Compound	Symmetry	Method	Directional harmonic mean hole mass ⟨1/mh*⟩⁻¹ [m0]
Pb3S2Se	P63/mmc	vdW-DF3-opt1	0.270